Simulation summary

| compound | symmetry | measured | method | remark | formation enthalpy [eV/atom] |
|---|---|---|---|---|---|
| orthorhombic InBi (indium bismuthide) | Pmmn, orthorhombic | - | LDA | - | -0.01 |
| monoclinic Ti$_3$CoSi$_4$ | Pm, monoclinic | - | MACE-MPA-0 (machine-learned potential) | - | -0.58 |
| monoclinic NaLiGe$_2$ | C2/c, monoclinic | - | LDA | doubtful: it includes the strain energy of another functional's geometry | 0.08 |
| iron vanadate-II | - | FeVO4 (P-1): formation enthalpy -277.72 kcal/mol, or -2.0072 eV/atom (298 K) | PBEsol | - | -1.88 |
| rhombohedral CuPF$_4$ | R$\bar{3}$m, rhombohedral | - | r2SCAN | - | -1.41 |
| SrCd2Si2 | P-3m1 | - | PBEsol | - | -0.03 |
| monoclinic Hf$_2$TiTaN$_4$ | P2/m, monoclinic | - | MACE-MPA-0 (machine-learned potential) | - | -1.59 |
| rhombohedral CdPTe$_3$ | R$\bar{3}$, rhombohedral | - | PBE | doubtful: it includes the strain energy of another functional's geometry | -0.06 |